Simulation summary

According to PBEsol on r²SCAN+rVV10 geometries, Gd_Hf at the 180° domain wall on (010) in polar orthorhombic HfO2 (space group Pca2_1) (tetragonal mode preserved across the wall, polar layers in registry, charge state -1, defect at (0, 0, 0) in the nonpolar parent cell, one defect per 53 Å² of wall, wall motion with O remaining inside its cation tetrahedron) (remark: not checked against measurements; uncorrected for its images' field, which can attract the wall) has an energy barrier for the domain wall to step through the defect in the easier direction of 0.024 eV, an E_b (wall step through the defect, harder direction) of 0.253 eV, a largest overall uphill energy for the domain wall to get past the defect, easier of the two directions of 0.416 eV and a maximum cumulative energy rise as the domain wall passes the defect, harder direction of 0.471 eV.
According to r²SCAN+rVV10, V_O at the 180° (010) domain wall in orthorhombic Pca2_1 Hf0.5Zr0.5O2 (with the tetragonal pattern reversed and the polar layers in register, which is locally Pbca, cations ordered in planes that alternate along c, at +1% biaxial strain across the polar axis, charge +2, defect at (0.25, 0.25, 0.25) of the non-polar parent's cell, 4-fold O site, one defect per 53 Å² of wall, wall moving with oxygen crossing the cation plane) (remark: not checked against measurements; uncorrected for its images' field, which can attract the wall) has an energy barrier for the domain wall to step through the defect in the easier direction of 1.233 eV, an E_b (wall step through the defect, harder direction) of 1.241 eV, a largest overall uphill energy for the domain wall to get past the defect, easier of the two directions of 1.233 eV and a maximum cumulative energy rise as the domain wall passes the defect, harder direction of 1.297 eV.